[HSE06 ΔSCF on r²SCAN geometries] alpha-quartz SiO2 (space group P3221), F-on-O substitution, charge -1, atom: F with 1 Si at 1.72 Å, part of the defect (remark: such values missed their lab check, which had only other elements): F 1s BE shift referenced to the fluorine-on-oxygen defect with charge +1 = -7.22 eV
[PBEsol ΔSCF on r²SCAN+rVV10 geometries] clean (0001)-oriented α-Al2O3 surface, F atom (bonded to Al of the surface) of reacted HF (split into F (on Al) and H (on O)), coverage 0.73 per nm² (remark: not checked against measurements; other products may be lower): F 1s binding energy shift relative to F bonded to H in gas-phase HF = -4.70 eV
[HSE06 ΔSCF on r²SCAN+rVV10 geometries] β-Si3N4(0001) with 6.0 NH2 and 6.0 NH per nm², F atom (bonded to Cl; accepting an H bond from N; one of 3 alike) of intact adsorbed ClF3, coverage 0.67 per nm² (remark: not checked against measurements; at best metastable, as a reacted form is lower; less sure, as electrons probably drifted into a level that the hole pulls down): shift in fluorine 1s binding energy from that of fluorine bonded to chlorine at a distance of 1.61 Å in ClF3 vapour = -6.97 eV
[r²SCAN ΔSCF on r²SCAN+rVV10 geometries] adsorbate-free CoSi2(111) cut to expose an intact Si-Co-Si sandwich layer, F atom (in F5W; bonded to W; one of 3 alike) of reacted WF6 (split into F5W (on Co and Si) and F (on Si)), coverage 0.91 per nm² (remark: not checked against measurements; other products may be lower): chemical shift of the fluorine 1s binding energy relative to fluorine bonded to tungsten in WF6 vapour, corrected by adding the work function of the adsorbate-free surface = -3.23 eV, initial-state term of ΔE_B(F 1s) relative to F attached to W in WF6 gas, after adding the work function Φ of the adsorbate-free surface = -0.45 eV, final-state contribution to the F 1s core-level shift relative to F bonded to W in gas-phase WF6, with the work function of the adsorbate-free surface added = -2.78 eV
[PBEsol ΔSCF on r²SCAN+rVV10 geometries] 4H-SiC(0001) surface functionalized with one OH at each top-layer Si site, F atom (in HF, which has no bond to the surface; bonded to H; accepting an H bond from O, donating an H bond to O) of reacted F2 (split into F (on Si) and HF (with H from the slab, with no bond to the surface)), coverage 1.02 per nm² (remark: not checked against measurements; an idealized termination; other products may be lower): F 1s XPS chemical shift referenced to the F-bonded F atom of gas-phase F2 = -6.27 eV
[PBEsol ΔSCF on r²SCAN+rVV10 geometries] bare TiN(100) surface, F atom (in C4F5; bonded to C, and to Ti of the surface) of reacted hexafluorobutadiene (split into C4F5 (on Ti) and F (on Ti)), coverage 0.86 per nm² (remark: not checked against measurements; other products may be lower): core-level shift (CLS) of F 1s, after addition of the surface's pre-adsorption work function, with respect to F bonded to C and 1.35 Å from its heavy neighbour in the free C4F6 molecule = -3.43 eV
[PBEsol ΔSCF on r²SCAN+rVV10 geometries] (2×1)-reconstructed Si(100) surface with one Si–NH2 and one Si–H per dimer, all Si–NH2 on the same side of the row, F atom (bonded to Si of the surface; one of 3 alike) of reacted ClF3 (split into Cl (on Si) and 3 × F (on Si)), coverage 0.85 per nm² (remark: not checked against measurements; other products may be lower): F 1s binding energy minus the mean 1s binding energy of the inequivalent F atoms bonded to Cl in gaseous ClF3 = -3.91 eV
[RPBE ΔSCF on r²SCAN+rVV10 geometries] 0.5 ML O(3-fold hollow)/Mo(110)-(2×1), F atom (bonded to Si; F-Si 1.57 Å; one of 2 alike) of intact adsorbed SiF4, coverage 0.89 per nm² (remark: not checked against measurements; partly dissociated, with a bond stretched by over 18%; at best metastable, as a reacted form is lower): chemical shift of the fluorine 1s binding energy relative to fluorine bonded to silicon in SiF4 vapour, corrected by adding the work function of the adsorbate-free surface = -3.31 eV
[HSE06 ΔSCF on r²SCAN+rVV10 geometries] hydroxylated monoclinic HfO2(-111), with 2.3 terminal OH and 2.3 bridging OH per nm², F atom (in F5W; bonded to W, and to Hf of the surface; F-W 2.10 Å, F-surface Hf 2.13 Å; one of 2 alike) of the adsorbed product of the step O-H* + WF6 → O-WF5* + HF, coverage 0.76 per nm² (remark: not checked against measurements; the product may have lower forms): F 1s binding energy shift relative to F bonded to W in gas-phase WF6 = -3.61 eV
[PBEsol ΔSCF on r²SCAN+rVV10 geometries] bare AlN(10-10) surface, F atom (in CF; bonded to C) of reacted CF2 (split into CF (on Al and N) and F (on Al)), coverage 1.08 per nm² (remark: not checked against measurements; other products may be lower): F 1s binding energy shift relative to F bonded to C in gas-phase CF2 = -4.50 eV
[r²SCAN ΔSCF on r²SCAN+rVV10 geometries] bare RuAl(110) surface, F atom (in F3Si; bonded to Si; one of 2 alike) of reacted SiF4 (split into F3Si (on Ru) and F (on Al and Ru)), coverage 1.00 per nm² (remark: not checked against measurements; other products may be lower): chemical shift of the fluorine 1s binding energy relative to fluorine bonded to silicon in SiF4 vapour, corrected by adding the work function of the adsorbate-free surface = -4.60 eV, initial-state term of ΔE_B(F 1s) relative to F attached to Si in SiF4 gas, after adding the work function Φ of the adsorbate-free surface = -1.80 eV, final-state contribution to the F 1s core-level shift relative to F bonded to Si in gas-phase SiF4, with the work function of the adsorbate-free surface added = -2.80 eV
[r²SCAN ΔSCF on r²SCAN+rVV10 geometries] pristine Rh(111), F atom (bonded to 3 Rh of the surface; one of 2 alike) of reacted XeF2 (split into Xe (on Rh) and 2 × F (on Rh)), coverage 1.01 per nm² (remark: not checked against measurements; other products may be lower): chemical shift of the fluorine 1s binding energy relative to fluorine bonded to xenon in XeF2 vapour, corrected by adding the work function of the adsorbate-free surface = -3.48 eV, initial-state term of ΔE_B(F 1s) relative to F attached to Xe in XeF2 gas, after adding the work function Φ of the adsorbate-free surface = -0.03 eV, final-state contribution to the F 1s core-level shift relative to F bonded to Xe in gas-phase XeF2, with the work function of the adsorbate-free surface added = -3.45 eV
[HSE06 ΔSCF on r²SCAN+rVV10 geometries] clean m-ZrO2(-111), F atom (bonded to 2 Zr of the surface) of reacted SiF4 (split into F3Si (on O and Zr) and F (on Zr)), coverage 0.75 per nm² (remark: not checked against measurements; other products may be lower): F 1s binding energy shift relative to F bonded to Si in gas-phase SiF4 = -5.50 eV
[r²SCAN ΔSCF on r²SCAN+rVV10 geometries] pristine Ru(0001), F atom (bonded to C, and to Ru of the surface; F-C 1.41 Å, F-surface Ru 2.41 Å) of intact adsorbed hexafluorobutadiene, coverage 0.99 per nm² (remark: not checked against measurements): core-level shift (CLS) of F 1s, after addition of the surface's pre-adsorption work function, with respect to F bonded to C and 1.35 Å from its heavy neighbour in the free C4F6 molecule = -2.88 eV, initial-state part of the F 1s shift (relative to F bonded to C in gaseous C4F6, 1.35 Å from its heavy neighbour, after adding the adsorbate-free surface's work function) = 0.37 eV, final-state (screening) part of the F 1s shift (relative to F bonded to C in gaseous C4F6, 1.35 Å from its heavy neighbour, after adding the adsorbate-free surface's work function) = -3.25 eV
[PBEsol ΔSCF on r²SCAN+rVV10 geometries] pristine Cu(111), F atom (bonded to Al, and to Cu of the surface; one of 2 alike) of intact adsorbed AlF3, coverage 1.14 per nm² (remark: not checked against measurements): chemical shift of the fluorine 1s binding energy relative to fluorine bonded to aluminum in AlF3 vapour, corrected by adding the work function of the adsorbate-free surface = -4.03 eV
[PBEsol ΔSCF on r²SCAN geometries] c-In2O3, complex formed by a F-on-O substitution and a Mg-on-In substitution, charge 0, on the In site with 6 O at 2.18 Å, atom: F with 1 Mg at 2.17 Å, 3 In at 2.23 to 2.40 Å and 3 O at 2.71 to 2.78 Å, part of the defect (remark: such values missed their lab check, which had only other elements): F 1s BE shift referenced to the fluorine-on-oxygen defect with charge +1 = -0.49 eV
[r²SCAN ΔSCF on r²SCAN+rVV10 geometries] bare InP(110) surface, F atom (bonded to In of the surface) of reacted F2 (split into F (on P) and F (on In)), coverage 0.68 per nm² (remark: not checked against measurements; other products may be lower): F 1s XPS chemical shift referenced to the F-bonded F atom of gas-phase F2 = -9.34 eV, initial-state part of the F 1s XPS chemical shift relative to fluorine bonded to one neighboring fluorine in F2 vapor = -5.72 eV, F 1s final-state shift with respect to F bound to F in gas-phase F2 = -3.62 eV
[HSE06 ΔSCF on r²SCAN geometries] wurtzite GaN (space group P63mc), complex formed by a P-on-N substitution and F in an interstitial position, charge +1, atom: F with 1 P at 1.68 Å and 1 Ga at 1.94 Å, part of the defect (remark: such values missed their lab check, which had only other elements): F 1s BE shift referenced to the fluorine-on-nitrogen defect with charge +2 = -0.15 eV
[r²SCAN ΔSCF on r²SCAN+rVV10 geometries] clean amorphous InGaZnO4, F atom (in a molecule with no bond to the surface; bonded to C; one of 3 alike) of intact adsorbed CHF3, coverage 0.86 per nm² (remark: not checked against measurements; one small patch, and a learned potential made the glass): F 1s binding energy shift relative to F bonded to C in gas-phase CHF3 = -0.34 eV, initial-state contribution to the fluorine 1s chemical shift from fluorine bonded to carbon in CHF3 vapour = 1.19 eV, electronic relaxation part of the fluorine 1s XPS shift, referenced to F attached to C in CHF3 vapour = -1.53 eV